Computed values

Q: What does r2SCAN meta-GGA give for an O atom (bonded to 2 In and 1 Ga; to 3 In and 1 Ga without the defect; 3.72 Å from the defect) at an O vacancy holding two H (charge +2; as one H on metal and a hydroxyl; the missing O was bonded to 1 In, 1 Ga and 2 Zn; nearest metals Ga at 1.8 Å, Zn at 2.1 Å, In at 2.3 Å, Zn at 2.5 Å and Zn at 3.3 Å) in InGaZnO4 (amorphous, quench rate = 270 K/ps) (remark: not checked against measurements; a learned potential made the glass; without the cell's charged background, about 0.2 eV higher per unit of positive charge; with the core hole its sign may differ)?
A: The initial-state ΔBE(O 1s) vs. the O mean in the defect-free film is 0.12 eV and the initial-state oxygen 1s core-electron binding energy minus that of the same atom without the defect is 0.12 eV.